At the r2SCAN meta-GGA level, an In atom (bonded to 6 O; 3.40 Å from the defect) at interstitial H (charge -1; as H on metal; nearest metals In at 1.9 Å, In at 2.0 Å, In at 2.8 Å, Zn at 3.0 Å and In at 3.2 Å) in amorphous In-Zn oxide (In:Zn = 5:1) (remark: not checked against measurements; a learned potential made the glass; usually not the lowest form at this charge; includes a lasting rearrangement of the glass; without the cell's charged background, about 0.2 eV higher per unit of positive charge; with the core hole its sign may differ) shows an In 1s binding energy shift in the initial-state approximation, relative to the In mean in the pristine film of -0.42 eV and an initial-state chemical shift of the In 1s XPS binding energy from the same atom's defect-free value of -0.04 eV.
According to r2SCAN meta-GGA, an In atom (bonded to 5 O; 2.89 Å from the defect) at interstitial H (charge +1; as a hydroxyl; nearest metals In at 2.6 Å, In at 2.7 Å, In at 2.7 Å, In at 2.9 Å and In at 2.9 Å) in In$_2$O$_3$ in the amorphous state (remark: not checked against measurements; a learned potential made the glass; without the cell's charged background, about 0.2 eV higher per unit of positive charge; with the core hole its sign may differ) has an In 1s binding energy shift in the initial-state approximation, relative to the In mean in the pristine film of -0.06 eV and an initial-state chemical shift of the In 1s XPS binding energy from the same atom's defect-free value of 0.15 eV.
At the r2SCAN meta-GGA level, an In atom (bonded to 5 O; to 6 O without the defect; 3.65 Å from the defect) at interstitial H (charge -1; as H on metal; nearest metals Ga at 1.7 Å, Ga at 1.9 Å, Ga at 2.8 Å, Ga at 2.9 Å and In at 3.3 Å) in a-InGaZnO (In:Ga:Zn = 3:2:1) (remark: not checked against measurements; a learned potential made the glass; usually not the lowest form at this charge; without the cell's charged background, about 0.2 eV higher per unit of positive charge; with the core hole its sign may differ) shows an In 1s binding energy shift in the initial-state approximation, relative to the In mean in the pristine film of 0.11 eV and an initial-state chemical shift of the In 1s XPS binding energy from the same atom's defect-free value of 0.08 eV.
According to r2SCAN meta-GGA, an In atom (bonded to 7 O; to 6 O without the defect; 2.86 Å from the defect) at interstitial H (charge -1; as a hydroxyl; nearest metals Ga at 2.4 Å, In at 2.5 Å, In at 2.7 Å, In at 2.7 Å and In at 2.8 Å) in amorphous indium gallium oxide with an atomic In:Ga ratio of 2:1 (remark: not checked against measurements; a learned potential made the glass; metals trap two of the electrons, and in HSE06 such forms are almost never as stable as charge +1; without the cell's charged background, about 0.2 eV higher per unit of positive charge; with the core hole its sign may differ) has an In 1s binding energy shift in the initial-state approximation, relative to the In mean in the pristine film of -0.37 eV and an initial-state chemical shift of the In 1s XPS binding energy from the same atom's defect-free value of 0.09 eV.
According to r2SCAN meta-GGA, an In atom (bonded to 5 O; 3.69 Å from the defect) at an O vacancy with one H 3.7 Å away (charge -1; as H on metal; the missing O was bonded to 1 In and 2 Zn; the metals nearest to the vacant site are Zn at 1.7 Å, In at 1.8 Å, Zn at 1.8 Å, Zn at 3.0 Å and In at 3.4 Å) in amorphous indium zinc oxide with an atomic In:Zn ratio of 2:1 (remark: not checked against measurements; a learned potential made the glass; it may ionize in a larger cell; metals trap two of the electrons, and in HSE06 such forms are almost never as stable as charge +1; without the cell's charged background, about 0.2 eV higher per unit of positive charge; with the core hole its sign may differ) has an In 1s binding energy shift in the initial-state approximation, relative to the In mean in the pristine film of 0.00 eV and an initial-state chemical shift of the In 1s XPS binding energy from the same atom's defect-free value of 0.21 eV.
At the r2SCAN meta-GGA level, an In atom (bonded to 5 O; 2.92 Å from the defect) at interstitial H (charge -1; as a hydroxyl; nearest metals Zn at 2.4 Å, Zn at 2.4 Å, Zn at 2.7 Å, Zn at 2.8 Å and Zn at 2.9 Å) in amorphous In-Zn oxide (In:Zn = 1:3) (remark: not checked against measurements; a learned potential made the glass; it may ionize in a larger cell; metals trap two of the electrons, and in HSE06 such forms are almost never as stable as charge +1; includes a lasting rearrangement of the glass; without the cell's charged background, about 0.2 eV higher per unit of positive charge; with the core hole its sign may differ) shows an In 1s binding energy shift in the initial-state approximation, relative to the In mean in the pristine film of 0.10 eV and an initial-state chemical shift of the In 1s XPS binding energy from the same atom's defect-free value of -0.01 eV.
According to r2SCAN meta-GGA, an In atom (bonded to 5 O and 1 H; to 4 O without the defect; 1.86 Å from the defect) at interstitial H (charge -1; as H on metal; nearest metals Ga at 1.8 Å, In at 1.9 Å, In at 3.0 Å, In at 3.6 Å and In at 3.7 Å) in amorphous In-Ga oxide (In:Ga = 1:1) (remark: not checked against measurements; a learned potential made the glass; usually not the lowest form at this charge; includes a lasting rearrangement of the glass; without the cell's charged background, about 0.2 eV higher per unit of positive charge; with the core hole its sign may differ) has an In 1s binding energy shift in the initial-state approximation, relative to the In mean in the pristine film of -0.08 eV and an initial-state chemical shift of the In 1s XPS binding energy from the same atom's defect-free value of -0.14 eV.
At the r2SCAN meta-GGA level, an In atom (bonded to 6 O; 2.80 Å from the defect) at interstitial H (charge -1; as a hydroxyl; nearest metals In at 2.6 Å, In at 2.7 Å, In at 2.7 Å, In at 2.8 Å and In at 2.9 Å) in amorphous In-Ga-Zn oxide (In:Ga:Zn = 2:3:1) (remark: not checked against measurements; a learned potential made the glass; it may ionize in a larger cell; metals trap two of the electrons, and in HSE06 such forms are almost never as stable as charge +1; includes a lasting rearrangement of the glass; without the cell's charged background, about 0.2 eV higher per unit of positive charge; with the core hole its sign may differ) shows an In 1s binding energy shift in the initial-state approximation, relative to the In mean in the pristine film of 0.13 eV and an initial-state chemical shift of the In 1s XPS binding energy from the same atom's defect-free value of 0.13 eV.